Calculated properties

Calculations on a (100)-oriented half-Heusler HfIrSb surface (terminated by HfSb over Ir and, on the other side, terminated by Ir over HfSb) with r²SCAN yield an averaged surface energy E_surf of 2.19 J/m^2 and a mean direction-averaged surface stress (tensile positive) of 1.6 N/m.
Calculations on one silver and one barium atom with their lattice sites swapped in tetragonal BaAgZr2F11 in I41/a (charge: 0) with r²SCAN yield a total energy change on exchanging the positions of two nearby atoms of 1.14 eV.
Calculations on a (111)-oriented cubic Sc2PtZn surface in Fm-3m (terminated by half a plane of Zn over Sc) with r²SCAN yield an outward relaxation of surface Zn atoms relative to the slab center of -0.17 Å.
With r²SCAN with HSE06 band edges, we obtain for an oxygen dopant on a phosphorus site in tetragonal CdZnGe2P4 in I-4 a number of unpaired electrons in the +1 charge state of 0.00, a number of unpaired electrons in the 0 charge state of 1 and a number of unpaired electrons in the -1 charge state of 0.00.